{"formula": "Tl3YSc2Te6", "sg": "C2/m", "xc": "r2SCAN+rVV10", "m*_DOS (electrons) [m_0]": 4.0, "effective density of states in the conduction band at room temperature [per cm³]": 2e+20, "energy difference between the first and second conduction bands [eV]": 0.03, "hole effective mass mp* [m_0]": 0.21, "mh* (DOS) [m_0]": 0.21, "VB effective density of states at room temperature [per cm³]": 2.4e+18}
{"formula": "perovskite CsCdF3", "xc": "DFT (r2SCAN)", "bulk/shear modulus ratio": 2.29, "longitudinal acoustic velocity [km/s]": 4.29, "transverse speed of sound [km/s]": 2.26, "average elastic wave velocity vm [km/s]": 2.52, "Debye temperature (ΘD) [K]": 287, "minimum phonon thermal conductivity [W/mK]": 0.72, "observed": "longitudinal speed of sound = 4.226 km/s (cubic perovskite, 298 K, Hill average of single-crystal elastic constants, ultrasonic pulse), Debye temperature = 284.2 K (perovskite (cubic), 298 K, from elastic constants, from room-temperature elastic constants, Hill average)"}